Simulation summary

Formula & Symmetry & Case & Functional & Remark & Result \\
\hline
Au$_6$Cu$_5$In(001) & P2/m, #10 & film thickness 6.6 Å & GGA-PBEsol & - & surface energy 1.35 J/m2 \\
CaY$_2$AlO & P4/mmm, #123 & neutral V$_{Ca}$ center, 30-atom supercell, referenced to the pure elements & HSE & doubtful: it includes the strain energy of another functional's geometry & defect formation energy 0.39 eV \\
Fe$_2$AsPSe$_2$ & P2$_1$, #4 & - & HSE & - & mean distance from P to its 4 nearest neighbours 2.341 Å; mean distance from As to its 4 nearest neighbours 2.376 Å \\
Rb2ZnPo2 & Ibam & neutral Po vacancy, 30-atom cell, from the pure elements & GGA-PBEsol & - & defect formation energy 2.13 eV \\
Hf$_2$CoCu & P4/mmm, #123 & - & GGA-PBEsol & - & spin polarisation near the Fermi level -4.21 %; largest spin moment on one atom 0.357 μB \\
Fe$_4$IrAl$_5$ & - & film with its surfaces parallel to the (110) planes, ca. 8 Å thick, outermost aluminum exchanged for gallium & r²SCAN & doubtful & work function 4.56 eV \\
BaSr$_2$CaO$_4$ & P4/mmm, #123 & - & LDA (VWN) & - & mean electron mass 0.53 m_e \\
CaMgLa$_2$(110) & P4mm, #99 & film thickness 7.8 Å & DFT-LDA & doubtful: it includes the strain energy of another functional's geometry & surface energy 0.74 J/m2 \\
La$_2$PtN$_2$ & I4/mmm, #139 & As$_{N}$ center, 1/10 substitution & GGA-PBEsol & - & substitution energy 1.82 eV \\
InAsS$_4$ & I-4, #82 & Ga$_{In}$ center, 1/5 substitution & HSE & - & calculated widest gap near the Fermi level 3.052 eV; calculated gap between filled and empty levels 3.052 eV \\
CsFe$_2$SbP & Cmcm, #63 & - & PBEsol+SOC & - & density of states within about 0.4 eV of the Fermi level 0.857 states/eV per atom; largest spin moment on one atom 0.729 μB; largest orbital moment on one atom, in size 0.024 μB \\
Mg2CdHgSe4 & P3m1 & (11-20) surface, 6.4 Å film & GGA-PBEsol & - & ionization energy 5.80 eV \\
9R Li(0001) & - & film thickness 7.4 Å & r²SCAN & - & density of states within about 0.2 eV of the Fermi level 0.493 states/eV per atom \\
MgRuGa & I4mm, #107 & - & DFT-LDA & - & density of states within about 0.2 eV of the Fermi level 0.517 states/eV per atom; mean Fermi velocity 3.874 10⁵ m/s \\
InGa$_3$Al$_3$As$_7$ & R3m, #160 & neutral Al$_{As}$ center (site 3 of 7), cell size N$_{atoms}$ = 42 & AM05 & doubtful: the moment doesn't fit the electron count, so bands are partly filled on this k-mesh & net spin moment of the cell 1 μB; largest spin moment on one atom 0.067 μB \\
ZrRh$_2$(100) & Pnma, #62 & film thickness 5.5 Å & MACE-MPA-0 (machine-learned potential) & - & surface energy 1.96 J/m2 \\
YNi2SiP & I4mm & (100) surface, 7.7 Å film & WC & - & work function 4.15 eV \\
Ta4Au & - & (001) film, about 11 Å thick ({110} on the underlying cubic axes), with V for the outermost Ta & mBEEF & - & density of states within about 0.2 eV of the Fermi level 1.402 states/eV per atom \\
Ti5Ta3C4 & Cm & B substituting for C (next to 2 Ta and 4 Ti), 1 in 8 & r2SCAN+SOC & - & density of states within about 0.4 eV of the Fermi level 0.565 states/eV per atom \\
Rb$_3$ZnH$_5$ & I4/mcm, #140 & Sb$_{Zn}$ center, 1/4 substitution & GGA-PBEsol & - & net spin moment of the cell 1 μB; largest spin moment on one atom 0.200 μB \\
Mg$_2$CdY$_3$Au$_2$Ag & Amm2, #38 & - & r²SCAN & - & density 7.547 g/cm³; mean distance to the nearest neighbour 2.889 Å; lattice constant a 4.015 Å; lattice constant b 13.24 Å; lattice constant c 7.694 Å; mean distance from Mg to its 12 nearest neighbours 3.191 Å \\
Sr3MgO & Pm-3m & neutral O vacancy, 40-atom cell & GGA-PBEsol & - & density of states within about 0.4 eV of the Fermi level 0.774 states/eV per atom \\
Hg$_2$SnGeAs$_3$P & P1, #1 & - & GGA-PBEsol & - & volume 25.9 Å³/atom \\
ZnTiF6 & Fm-3m & neutral Zn vacancy, 32-atom cell & r²SCAN & - & calculated widest gap near the Fermi level 4.683 eV; calculated gap between filled and empty levels 0.000 eV \\
Cs2GeF2Cl4 & I4/mmm & (100) surface, 14.0 Å film & HSE & - & electron affinity 2.96 eV \\
ordered Ga$_{0.2}$Al$_{0.8}$N(110) & I4/m, #87 & film thickness 4.6 Å & GGA-PBEsol & - & ionization energy 5.19 eV \\
Cd3SSeTe(10-10) surface & P6_3mc & 7.5 Å thick layer & mBEEF & doubtful: it includes the strain energy of another functional's geometry & surface energy 0.22 J/m2 \\
CaYAgIn & F-43m, #216 & neutral Ag$_{Ca}$ center, cell size N$_{atoms}$ = 32 & SCAN+rVV10 & - & density of states within about 0.4 eV of the Fermi level 0.504 states/eV per atom \\
InSn$_2$ & I4/mmm, #139 & - & OFR2 & - & energy of formation 0.11 eV/atom \\
MgNi$_4$Ga$_3$ & R-3m, #166 & In$_{Ga}$ center (8-fold site), 1/12 substitution & r²SCAN & - & substitution energy 0.84 eV \\
NpAl$_4$(100) & Imma, #74 & film thickness 4.4 Å & PBEsol+SOC & not the ground state & surface energy 1.47 J/m2 \\
In$_8$PAs$_3$Sb$_4$ & Pm, #6 & neutral V$_{In}$ center (site 5 of 8), 32-atom supercell, referenced to the pure elements & r²SCAN & - & defect formation energy 3.00 eV \\